Computed values

Formula & Case & Functional & Result \\
\hline
H-covered 4H-SiC(11-20) & neutral B atom on C's site, 1.07 nm² cell & r²SCAN+rVV10 & Bader charge of the B atom (in the top atomic layer) -1.11 e; Bader charge of the B atom (in the second atomic layer) -2.50 e; Bader charge of the B atom (in the third atomic layer) -2.57 e; Bader charge of the B atom (in the fourth atomic layer) -2.58 e; Bader charge of the B atom (in the fifth atomic layer) -2.59 e; Bader charge of the B atom (in the top atomic layer, without that site's H) -1.95 e \\
monoclinic hafnium oxide & point defect B$_\text{Hf}$ & r2SCAN & Q$_{Bader}$(B), q = +3 2.42 e; Q$_{Bader}$(B), q = -1 2.42 e \\